DFT results

formula  symmetry  method  result
Rb2LiMnH6  P-3m1  r2SCAN  electron mass (in the ab plane) 2.5 m_e; electron mass (along c) 1.1 m_e
rhombohedral SnHo3Na3S8  No. 166  r2SCAN  electron mass (in the ab plane) 0.27 m_e; electron mass (along c) 1.2 m_e
tetragonal SnSrLi2O4  No. 121  r2SCAN  electron mass (in the ab plane) 0.54 m_e; electron mass (along c) 0.38 m_e
monoclinic GaBi2Se4Cl  No. 12  r2SCAN+rVV10  electron mass (along b) 0.18 m_e; electron mass (at 13° from [101]) 0.33 m_e; electron mass (at 7° from [10−1]) 0.41 m_e